First-principles data

Within LAK on r²SCAN geometries, an O atom (bonded to 1 Ga and 2 Zn; 3.83 Å from the defect) at interstitial H (charge -1; as H on metal; nearest metals Ga at 1.6 Å, Ga at 3.3 Å, Zn at 3.5 Å, Zn at 3.5 Å and Ga at 3.6 Å) in amorphous InGaZnO4 of low density (4.75 g/cm³) (remark: such values missed their lab check; a learned potential made the glass; usually not the lowest form at this charge; includes a lasting rearrangement of the glass) is found to have a ¹⁷O quadrupolar coupling constant C_Q of 4.37 MHz.